DFT results

Task: estimate the hybrid DFT (HSE06) result for Co_Zr in monoclinic ZrO₂ (charge -1, spin 2, about C1 symmetry, nucleus: Co with 5 O at 1.89 to 2.30 Å, part of the defect and with the most spin) (remark: transition-metal guests' couplings missed their lab check; the orbital term is left out, and may be large).
Answer: principal component of A(⁵⁹Co) with the smallest absolute value -72.9 MHz, intermediate-magnitude principal value of the ⁵⁹Co hyperfine tensor -198 MHz, largest-magnitude ⁵⁹Co principal HFCC Aii -223 MHz and core contribution to the ⁵⁹Co Fermi-contact hyperfine constant -208 MHz